Hf4Fe2In5 (space group P2/m)
functional: r2SCAN
compression modulus: 99 GPa

Ta6RhSb (space group Pm-3)
functional: r2SCAN
plasma frequency: 2.54 eV
Fermi velocity vF (rms): 2.00 ×10⁵ m/s
ρ0 × λ: 18.3 ×10⁻¹⁶ Ω m²